Simulation summary

- gaseous Fe(CO)4(NMe3), name: tetracarbonyl(trimethylamine)iron: ωB97M-V//ωB97X-D3(BJ) cation relaxation energy (E_relaxed − E_neutral geometry) -0.83 eV
- gaseous SbCl3(NMe3), name: trichloro(trimethylamine)antimony: ωB97M-V//ωB97X-D3(BJ) ΔE for relaxation of the cation from the neutral geometry to a weakly bound fragment complex -1.25 eV
- gaseous NbCl4(OtBu), name: (tert-butoxo)tetrachloroniobium: ωB97M-V//ωB97X-D3(BJ) (remark: the ion is at best metastable) cation relaxation energy (E_relaxed − E_neutral geometry) -1.03 eV